First-principles data

- gas-phase ion-pair formation e⁻ + SiCpMe → SiCp⁺ + CH3⁻ + e⁻: PBE0-D3(BJ)//ωB97X-D3(BJ) (remark: not checked against measurements) E_th (thermochemical, 0 K) 7.93 eV